Simulation summary

Task: estimate the r2SCAN + dilute-defect thermodynamics with r2SCAN vibrations result for Si on Mo's site in MoSi2 (I4/mmm) (remark: not checked against measurements; may not be converged with the cell's size).
Answer: lg c_d at thermal equilibrium, 400 °C, stoichiometric material, c_d per lattice site -27.4, lg c_d at thermal equilibrium, 400 °C, +0.2 at.% Mo off stoichiometry, c_d per lattice site -60.1 and lg c_d at thermal equilibrium, 400 °C, +0.2 at.% Si off stoichiometry, c_d per lattice site -5.3

Task: estimate the RPBE + dilute-defect thermodynamics with r2SCAN vibrations result for a native Ta interstitial (Ta(i)) in Al3Ta (tantalum trialuminide) (I4/mmm, tetragonal) (near-⟨001⟩ Ta-Al split interstitial on the Al site, D0_22 phase) (remark: not checked against measurements).
Answer: lg c_d at thermal equilibrium, 400 °C, stoichiometric material, c_d per lattice site -45.1, lg c_d at thermal equilibrium, 400 °C, +0.2 at.% Al off stoichiometry, c_d per lattice site -50.6 and lg c_d at thermal equilibrium, 400 °C, +0.2 at.% Ta off stoichiometry, c_d per lattice site -40.9